| Formula | Space group | System | Method | Remark | Result |
|---|---|---|---|---|---|
| 4H-SiC | P63mc | P on Si's site next to interstitial C, 4H polytype, charge +1, spin 1, on the hexagonal site of Si, about Cs symmetry, nucleus: P with 4 C at 1.70 to 1.82 Å, part of the defect, 2.61 Å from the atom with the most spin | HSE06 | - | N↑ − N↓ in the atom's Voronoi cell 0.087 electrons; site-projected net spin of s character (PAW sphere) 0.014 electrons; p contribution to the site's PAW-sphere spin magnetisation 0.023 electrons; atomic d spin population ρ_d (PAW sphere) 0.037 electrons |
| surface reaction MoONCl(ads) → MoON(ads) + Cl(ads) on the Mo/N-terminated (001) plane of β-Mo₂N | - | - | rev-vdW-DF2 | - | breaking Mo-Cl bond distance at the TS 3.76 angstrom; absolute value of the transition-state imaginary frequency, frozen slab 45 cm⁻¹; net Bader charge on the adsorbate in the activated complex -1.64 e; zero-point energy correction to the forward activation energy -0.02 eV |
| the aqueous cleavage of the Ge-O bond of GeH2(GeH3)-OH (a cluster model of germanium) by H2O2 (keeping its O-O bond) | - | 3 further explicit waters, etchant at 1 mol/L, associative path | ωB97M-V/C-PCM//B3LYP-D4 | this method missed its lab check | Gibbs free energy of the reactant complex relative to the separated reactants at 25 °C 21.1 kJ/mol; ΔG(INT) vs. separated reactants (adduct, 25 °C) 104.2 kJ/mol; product-complex free energy at 25 °C, referenced to the free reactants 24.3 kJ/mol |
| CaCuBi | #194 | r2SCAN structure | PBEsol + Boltzmann transport with a constant relaxation time | the same calculation in r2SCAN missed its lab check on Hall coefficients for a constant mean free path; without dispersion, so weakly bound layers or chains may lie too far apart; its Fermi surface is small, so slight doping could change this greatly; it has a gap, or nearly one, in some functional, so may be no metal; the mean Hall coefficient's sign depends on the scattering that is assumed; so anisotropic that a polycrystal's value can lie far from the mean | weak-field ordinary Hall coefficient at 295 K with the magnetic field along the a axis 166 ×10⁻¹⁰ m³/C; low-field ordinary Hall coefficient R_H at 295 K for B ∥ c 261 ×10⁻¹⁰ m³/C; ordinary ⟨R_H⟩ (295 K, B → 0, orientation average) 198 ×10⁻¹⁰ m³/C |
| (2×1) Si(100) with H on every dimer atom, one each | - | etch step (*Si)SiCl3 + Cl(g) → *Si• + SiCl4(g) (Cl• breaking the last Si-Si back bond; once the site has reacted with 2 HCl), 1.18 nm² cell | rev-vdW-DF2//r2SCAN+rVV10 | r2SCAN+rVV10 missed its lab check on barriers; a barrierless path may exist; its electronic state is in doubt; semilocal DFT tends to lower or remove radicals' barriers; the saddle covers only a later part of the step; without the halogen atom's spin-orbit coupling | saddle-point energy relative to the separated reactants -1.21 eV |
| OH-terminated amorphous SiO₂ (4.1 OH nm⁻²) | - | MoCl5 adsorbed on a full inhibitor layer of pinacolborane (bound by HBpin + H* → BC6H12O2* + H2; 2.8 per nm²), 1.45 nm² cell | optB88-vdW//r2SCAN+rVV10 | not checked against measurements; one patch of a glass that a learned potential made; the reference layer relaxed to a lower form; the slab has a lower form | energy of molecular adsorption, with negative values meaning bound -0.86 eV |
| a-InGaZnO (In:Ga:Zn = 1:2:1) | - | O atom (bonded to 1 In and 2 Ga; 2.76 Å from the defect) at interstitial H (charge -1; as a hydroxyl; nearest metals Ga at 2.3 Å, Zn at 2.3 Å, In at 2.6 Å, Ga at 2.8 Å and Ga at 3.0 Å) | r²SCAN | not checked against measurements; a learned potential made the glass; it may ionize in a larger cell; metals trap two of the electrons, and in HSE06 such forms are almost never as stable as charge +1; without the cell's charged background, about 0.2 eV higher per unit of positive charge; with the core hole its sign may differ | O 1s binding energy shift without final-state effects, relative to the O average in the defect-free film 0.30 eV; ΔE_B(O 1s, initial state) with respect to the same site in the defect-free cell 0.07 eV |
| bare Cu(111) | - | C atom (bonded to 2 H and 2 C; one of 2 alike) of intact adsorbed BuNH2, coverage 1.14 per nm² | PBEsol ΔSCF on r2SCAN+rVV10 geometries | not checked against measurements; the hole is probably overscreened in this small cell | core-level C 1s binding-energy shift (relative to C bonded to 2 H and 2 C in gaseous BuNH2, 1.52 and 1.52 Å from its heavy neighbours, after adding the adsorbate-free surface's work function) -0.68 eV |
| heavily tin-doped 4H-SiC (P6_3mc) with 1.56% carbon-site substitution (7.6×10²⁰ cm⁻³) | - | periodic array of neutral dopants, site beside 4 Si (hexagonal), at the undoped r2SCAN lattice, site symmetry 3m, no spin-orbit coupling | HSE06 on r2SCAN geometries | not checked against measurements; another form is close in energy, and other methods may prefer it | E_V(doped) − E_V(undoped) with the host cores aligned -0.147 eV; unfolded spectral weight of the valence band maximum 80 %; projection of the VBM state onto Sn 1.7 %; CBM shift upon doping, with host-core alignment -0.039 eV; remaining spectral weight at the bottom of the conduction band 93 %; Sn-projected weight of the conduction-band edge 2.3 % |
| aqueous [VOF3(OH)(H2O)]⁻ | - | distorted octahedral, singlet | ωB97M-V/SMD//B3LYP-D4 with no outer waters | - | q_IAO(V) 1.58 e; average IAO charge per F ligand -0.60 e; IAO charge on the oxo ligand -0.47 e; partial charge on the hydroxide ligand from intrinsic atomic orbital analysis -0.39 e; net charge of the inner-sphere water molecule in the intrinsic atomic orbital basis 0.07 e; maximum hydrogen IAO charge 0.419 e |
| CH₄/Si₀.₅Ge₀.₅(100) adsorption system, clean p(2×2) substrate with buckled dimers | - | coverage 0.82 per nm², intact | ωB97M-V//r2SCAN+rVV10 | the same calculation in r2SCAN+rVV10 missed its lab check; one random arrangement of the alloy | ΔE_ads (negative means binding) -0.24 eV |
| a-InGaZnO₄ cooled at a rate of 270 × 10¹² K/s | - | Ga atom (bonded to 4 O; 2.69 Å from the defect) at interstitial H (charge +1; as a hydroxyl; nearest metals Ga at 2.3 Å, Ga at 2.7 Å, Zn at 2.7 Å, In at 2.8 Å and Zn at 3.0 Å) | HSE06 on r2SCAN geometries | such values missed their lab check; a learned potential made the glass | ⁷¹Ga quadrupole coupling constant (C_Q) 19.1 MHz |